Calculated properties

## WMoSe2Te2 (space group P3m1), -2.4% [1-100] uniaxial strain
GLLB-SC results
calculated direct band gap: 1.461 eV

## MgH4ZnO4 (space group P2/m), (100) biaxial strain, ε = +2.4%
PBE+D3(BJ) results
calculated direct band gap: 3.069 eV

## NaCuO (space group I4/mmm)
GGA-PBEsol results
calculated direct band gap: 1.419 eV

## Rb2PtC2 (space group P-3m1), at the lattice parameters of Cs2PtC2
GGA-PBE results
calculated direct band gap: 0.933 eV

## InGaAl2S5O (space group P1), (001) biaxial strain, ε = -3%
HSE results
calculated direct band gap: 2.865 eV

## 4H-ZnS, (0001) biaxial strain, ε = +1.2%
GGA-PBEsol results
calculated direct band gap: 2.035 eV
measured: unstrained ZnS (4H, P63mc): band gap 3.85 eV

## Pb3HfZrTiO9 (space group P3m1), ε_biax = +2% in the (0001) plane, all other strains zero
GLLB-SC results
calculated direct band gap: 4.598 eV

## Sb2Se3 (space group Pnma)
PBE0@PBE results
calculated direct band gap: 1.873 eV
measured: smallest direct gap 1.22 eV

## Li2ClI (space group R-3m), (10-10) biaxial strain, ε = -1.2%
GW (G0W0@PBE) results
calculated direct band gap: 5.212 eV

## SnSi2O6 (space group C2), +5.4% shear, axes [001] and [010]
PBE0@PBE results
calculated direct band gap: 6.174 eV

## wurtzite ZnSe (space group P63mc), ε_biax = +3% in the (0001) plane, all other strains zero
PBE0@PBE results
calculated direct band gap: 2.640 eV
measured: unstrained ZnSe (wurtzite, P63mc): band gap 2.83 eV (300 K)

## SiGe (space group P3m1)
DFT-LDA results
calculated direct band gap: 0.470 eV